Within r²SCAN+rVV10, Sn2IF3 (Cmcm) is found to have an elastic shear modulus of 13 GPa and a tensile modulus of 33 GPa.

Within PBE, cubic IrHfB (P213, cubic) (treated as non-magnetic) is found to have a V/N of 14.6 Å^3/atom.

Within r2SCAN, cubic Sn3U (Pm-3m, cubic) is found to have a magnetic moment per atom of 0.00 μB/atom.

Within r²SCAN+U, orthorhombic V2O3F (Cmcm, orthorhombic) is found to have a V/N of 10.8 Å^3/atom.

monoclinic AgCr2K3As4 (C2/m, monoclinic) was studied in r2SCAN, where its magnetic moment per atom equals 0.00 μB/atom.

tetragonal In5CoCe (P4/mmm, tetragonal) was studied in PBE, where its magnetic moment per atom equals 0.13 μB/atom.

Within r²SCAN+rVV10, monoclinic SiTe2O6 (P21, monoclinic) is found to have a crystal density of 5.53 g/cm^3, an energy relative to competing phases of 113 meV atom⁻¹ and a cohesive energy E_c of 4.64 eV/atom.

Within PBE, orthorhombic Ni2NbTaB2 (Pmc21, orthorhombic) is found to have a crystal density of 10.32 g/cm^3, an energy relative to competing phases of -5 meV atom⁻¹, a cohesive energy E_c of 6.80 eV/atom and a N(E_F) of 0.13 per eV per atom.

LiTlO2 (I41/amd) was studied in r2SCAN, where its crystal density equals 8.42 g/cm^3.

Sc2InCl5F2 (C2/m) was studied in r²SCAN+rVV10, where its elastic shear modulus equals 17 GPa and its tensile modulus equals 42 GPa.

Within r²SCANh, orthorhombic CdB2O4 (cadmium metaborate) (Aea2, orthorhombic) is found to have a V/N of 10.6 Å^3/atom.

Within r²SCAN+rVV10, cubic TaK3Se4 (I-43m, cubic) is found to have a magnetic moment per atom of 0.00 μB/atom.

rhombohedral W2Cs3Cl9 (R3m, rhombohedral) was studied in PBE, where its calculated energy gap equals 1.26 eV.

Within r2SCAN, triclinic Fe2CuNaS4 (P-1, triclinic) is found to have a crystal density of 3.43 g/cm^3, an energy relative to competing phases of 56 meV atom⁻¹ and a cohesive energy E_c of 3.93 eV/atom.

monoclinic BeHCl (P21/c, monoclinic) was studied in r²SCAN+rVV10, where its layer exfoliation energy equals 11.6 meV Å⁻².

Within PBEsol, harmonic, tetragonal Ru3CaLi2P3 (P4/nmm, tetragonal) (element: Ru) is found to have a softest optical mode frequency at q = 0 in GGA-PBEsol (negative if unstable) of 29 cm-1, a highest Γ-point phonon frequency without LO-TO splitting (PBEsol) of 415 cm-1, a lowest phonon frequency at cell-doubling q-points (PBEsol, negative if imaginary) of 16 cm-1, a PBEsol frequency of the most unstable phonon mode (negative, or 0 if no mode is unstable) of 0 cm-1, an ω_max (PBEsol phonons) of 415 cm-1 and a PBEsol mean phonon frequency ⟨ω⟩ of 252 cm-1.

monoclinic ordered Na0.5Li0.5N3 (C2/m, monoclinic) (treated as non-magnetic) was studied in r2SCAN, where its V/N equals 12.2 Å^3/atom.

Within r²SCAN+D4, (POCl3)(P4O9) (Cm) is found to have a V/N of 17.7 Å^3/atom.

Within r2SCAN, orthorhombic SnSr (Cmcm, orthorhombic) is found to have a formation energy per atom of -0.80 eV/atom.

Within r2SCAN, cubic Ga2TiSc (Fm-3m, cubic) is found to have a maximum local magnetic moment of 1.09 μ_B, a magnetic polarization J of 0.00 T, an absolute DOS spin polarization at E_F of 0.0 % and a magnetic energy difference ΔE = E_other − E_FM (lowest-energy other order) of -29 meV per magnetic atom.

Within PBE, CoPS (Pca21) is found to have a crystal density of 5.10 g/cm^3, an energy relative to competing phases of -97 meV atom⁻¹ and a cohesive energy E_c of 4.44 eV/atom. In the lab, CoPS (pyrite-type derivative) shows a density of 5.08 g/cm³ (298 K, tetragonal, X-ray density).

Within r2SCAN, triclinic Cr5Fe3S12 (P1, triclinic) is found to have a V/N of 18.2 Å^3/atom.

tetragonal MgAl2S4 (magnesium thioaluminate) (I-4, tetragonal) was studied in r²SCAN+rVV10, where its crystal density equals 2.25 g/cm^3, its energy relative to competing phases equals 22 meV atom⁻¹ and its cohesive energy E_c equals 4.48 eV/atom.

orthorhombic TaMnAsO2 (Cmcm, orthorhombic) was studied in r2SCAN, where its V/N equals 15.1 Å^3/atom.

Within r²SCAN+rVV10, trigonal V2CCl2 (P-3m1, trigonal) is found to have a maximum local magnetic moment of 0.61 μ_B, a magnetic polarization J of 0.00 T, an absolute DOS spin polarization at E_F of 0.0 % and a magnetic energy difference ΔE = E_other − E_FM (lowest-energy other order) of -5 meV per magnetic atom.

hexagonal Pd3BaAs2 (P6/mmm, hexagonal) was studied in r2SCAN, where its magnetic moment per atom equals 0.00 μB/atom.

Within r2SCAN, orthorhombic GaNaH8 (C2221, orthorhombic) is found to have a calculated energy gap of 6.11 eV.

tetragonal AmAsS (P4/nmm, tetragonal) was studied in r2SCAN, where its formation energy per atom equals -1.47 eV/atom.

Within r²SCAN+U, tetragonal VP3O4 (P4/n, tetragonal) is found to have a crystal density of 2.43 g/cm^3 and an energy relative to competing phases of 349 meV atom⁻¹.

monoclinic Ti4CoS8 (C2/m, monoclinic) was studied in r2SCAN, where its crystal density equals 3.67 g/cm^3, its energy relative to competing phases equals -5 meV atom⁻¹, its cohesive energy E_c equals 5.05 eV/atom and its N(E_F) equals 0.30 per eV per atom.

Within r2SCAN, orthorhombic PdFeCsF6 (Imma, orthorhombic) is found to have a crystal density of 4.50 g/cm^3, an energy relative to competing phases of -5 meV atom⁻¹ and a cohesive energy E_c of 4.00 eV/atom. Experimentally, PdFeCsF6 (cubic, Fd-3m) has a density of 4.51 g/cm³ (X-ray).

Within PBE, A15 Ti3Hg (Pm-3n) is found to have a bulk modulus of 119 GPa.